* MgZr2Tl (P4/mmm): r²SCAN (remark: the magnetic order is undecided) magnetic moment 0.00 μB per atom